Computed values

formula & space group & system & functional & density of states within about 0.4 eV of the Fermi level [states/eV per atom] & energy relative to the unstrained cell [meV/atom] & mean in-plane stress, positive in tension [GPa] \\
\hline
Zr4Hf3N7 & C2/m & +3% biaxial strain in the (001) plane, other dimensions held & DFT-r2SCAN & 0.303 & 38.78 & 16.66 \\